Calculated properties

When brookite titanium(IV) oxide in No. 61 (+1.8% shear strain between [001] and [100]) is calculated with GFN1-xTB (tight binding), the hole eff. mass (directional harmonic avg.) is 3.026 m_0, the E_strain is 0.659 meV atom⁻¹ and the shearing stress is 1.222 GPa. Measurements on unstrained TiO2 (anatase, I41/amd) find a hole mass of 0.8 m_e (298 K).
When ordered Si0.5Ge0.5 in No. 115 is calculated with HSE03, the theoretical smallest direct gap is 0.932 eV.